Task: estimate the LAK ΔSCF on r2SCAN geometries result for an In atom (with a share of the trapped electrons; neighbours O at 2.18, 2.25, 2.25 and 2.26 Å; nearest metal In at 3.08 Å; 1.91 Å from the defect) at an O vacancy holding one H (charge -1; as H on metal; the missing O was bonded to 3 In; nearest metals In at 1.8 Å, In at 1.9 Å, In at 2.2 Å, In at 3.5 Å and In at 3.5 Å) in amorphous In2O3 (remark: not checked against measurements; a learned potential made the glass; it may ionize in a larger cell; metals trap two of the electrons, and in HSE06 such forms are almost never as stable as charge +1; without the cell's charged background, about 0.2 eV higher per unit of positive charge).
Answer: core-level In 3d binding-energy shift (relative to its element's mean in the defect-free film) -0.49 eV

Task: estimate the r²SCAN result for an O atom (neighbours In at 2.03 Å (which has 6 O), In at 2.04 Å (6 O), In at 2.05 Å (6 O); 3.25 Å from the defect) at interstitial H (charge -1; as H on metal; nearest metals In at 1.8 Å, In at 2.1 Å, Ga at 2.9 Å, In at 3.6 Å and In at 3.7 Å) in amorphous In-Ga-Zn oxide (In:Ga:Zn = 10:1:1) (remark: such values missed their lab check; a learned potential made the glass; usually not the lowest form at this charge).
Answer: quadrupole coupling C_Q of ¹⁷O 3.76 MHz and field-gradient asymmetry η 0.76

Q: What does r²SCAN give for W_Hf in ordered Hf0.5Zr0.5O2 (space group Pc, monoclinic) (spin-polarized, total moment 3 μB at charge state -1 and 2 μB at charge state -2) (remark: one charge is never the lowest (negative U); such values missed their lab check)?
A: The relaxation energy (charge -1, from the geometry of charge -2) is 1.18 eV, the Huang Rhys factor (charge -1, from the geometry of charge -2) is 45, the effective phonon energy (charge -1, along the -1/-2 configuration coordinate) is 22 meV and the effective phonon energy (charge -2, along the -1/-2 configuration coordinate) is 22 meV.

Q: What does optB88-vdW//rev-vdW-DF2 give for the surface reaction HF_ads + O_ads → OH_ads + F_ads on Ir(111) (remark: not checked against measurements)?
A: The reaction energy (each species adsorbed separately) is 0.15 eV.

Task: estimate the HSE result for wurtzite-type GaN with gadolinium substituted on 25% of the cation sites (cell and ions relaxed to zero stress, single Ga36Gd12N48 SQS cell) (remark: not checked against measurements).
Answer: static permittivity perpendicular to c (at fixed strain) 11.00 and static permittivity along c (at fixed strain) 13.43

Q: What does r2SCAN+rVV10 give for rutile TiO2 with 2 Al_Ti and 1 V_O per 8-f.u. cell (lowest-energy arrangement considered, +1% biaxial epitaxial strain, (001) film, space group Cm, No. 8, ideal rutile axes ordered a ≤ b) (remark: this method missed its lab check; r2SCAN+rVV10 missed a lab check of how strain shifts anatase's soft mode; undoped rutile TiO2 comes out much too soft)?
A: The soft-mode frequency along a is 261 cm-1, the soft-mode frequency along b is 261 cm-1, the soft-mode frequency along c is 134 cm-1, the soft-mode share of the ionic permittivity along a is 0.15, the soft-mode share of the ionic permittivity along b is 0.15 and the soft-mode share of the ionic permittivity along c is 0.35.

Q: What does DD-PBE0 on r2SCAN geometries give for an added Sb atom in organosilicate glass (SiCOH), methyl-to-silicon ratio 2:3 (q = 0, cell-to-cell mean) (remark: not checked against measurements; the glass is a bond-switching model)?
A: The barrier to migrate 10 Å from its lowest site is 2.17 eV.

Q: What does r2SCAN+rVV10 give for the P21/c monoclinic phase of ZrO2 with Y dopants on 6.25% of cation sites and Nb co-dopants on 6.25% (cell and ions relaxed to zero stress, single Zr28Y2Nb2O64 SQS cell)?
A: The mean static permittivity (at fixed strain) is 20.7, the lowest principal static permittivity (at fixed strain) is 16.5, the middle principal static permittivity (at fixed strain) is 21.9 and the highest principal static permittivity (at fixed strain) is 23.5.

Q: What does transition-state theory on rev-vdW-DF2//r2SCAN+rVV10 give for the reaction [C6H4N3]* + Hf(NMe2)4 → NMe2* + [C6H4N3]Hf(NMe2)3 (Hf(NMe2)4 = tetrakis(dimethylamido)hafnium) at a full inhibitor layer of benzotriazole (bound by benzotriazole + NH2* → C6H4N3* + NH3; 3.4 per nm²), less one molecule per cell, on amorphous Si3N4 with 4.3 NH2 and 4.3 NH per 100 Å² of surface (1.16 nm² surface unit cell, gas-phase pressure of 10 Pa) (remark: not checked against measurements; from a constrained structure, not a true saddle; its edge-sharing tetrahedra may be unusually reactive; one patch of a glass that a learned potential made; the slab has a lower form; the top may be a constrained point on the way into the layer; with estimated vibrations)?
A: The log10 of the rate constant of the reaction from the adsorbed state in s⁻¹ (250 °C) is -9.3.

Task: estimate the ωB97M-V//ωB97X-D3(BJ) result for gaseous Ru(dmbd)⁻ (doublet, anion of: (2,3-dimethylbutadiene)ruthenium).
Answer: electronic energy of the quartet relative to the doublet 0.31 eV

Q: What does r²SCAN give for an O atom (bonded to 2 In and 1 Zn; to 2 In and 2 Zn without the defect; 2.93 Å from the defect) at an O vacancy holding one H (charge -1; as H on metal; the missing O was bonded to 2 In and 1 Zn; nearest metals In at 1.9 Å, In at 2.0 Å, In at 2.6 Å, Ga at 3.2 Å and Ga at 3.3 Å) in a-InGaZnO4 obtained at a quenching rate of 270 K ps⁻¹ (remark: such values missed their lab check; a learned potential made the glass; metals trap two of the electrons, and in HSE06 such forms are almost never as stable as charge +1; includes a lasting rearrangement of the glass)?
A: The quadrupole coupling C_Q of ¹⁷O is 4.58 MHz and the field-gradient asymmetry η is 0.59.

Q: What does harmonic transition-state theory on optB88-vdW//rev-vdW-DF2 give for the dissociation step *Al(CH3)F2 → *AlF2 + *CH3 on the (110) facet of CoAl terminated by both Al and Co (remark: the same calculation in rev-vdW-DF2 missed its lab check on barriers; no saddle, as the path falls straight to the products)?
A: The log10 of the forward rate constant in s⁻¹ (200 °C) is 8.8, the log10 of the forward rate constant in s⁻¹ (300 °C) is 9.3, the log10 of the forward rate constant in s⁻¹ (400 °C) is 9.7, the log10 of the backward rate constant in s⁻¹ (300 °C, per site at unit coverages) is 8.0 and the log10 of the reaction probability per collision from the gas (300 °C) is 0.0.

Q: What does GGA-PBEsol give for H_i in ZB indium(III) phosphide (q = +1) (remark: rough, as an atom is too loosely held to be harmonic)?
A: The on-site force constant of H (softest direction) is 0.5 eV/Å², the on-site force constant of H (intermediate direction) is 0.5 eV/Å² and the on-site force constant of H (stiffest direction) is 18.5 eV/Å².

Task: estimate the r2SCAN-D4//ωB97X-D3(BJ) result for the gas-phase dissociative ionization e⁻ + Al(vinyl)Cl2 → Al(vinyl)Cl + Cl⁺ + 2 e⁻ (remark: not checked against measurements).
Answer: thermochemical threshold energy at 0 K 18.07 eV

Q: What does ωB97X-D3(BJ) give for gaseous SnCl3(NEt2)⁻ (doublet, anion of: trichloro(diethylamido)tin)?
A: The zero-point energy is 3.864 eV.

Q: What does LDA give for Hf0.5Zr0.5O2:Ti (6.25 cat%) in the monoclinic P21/c phase (cell and ions relaxed to zero stress, single Hf15Zr15Ti2O64 SQS cell) (remark: not checked against measurements)?
A: The shortest edge of the pseudocubic cell is 5.048 Å, the middle edge of the pseudocubic cell is 5.143 Å and the longest edge of the pseudocubic cell is 5.215 Å.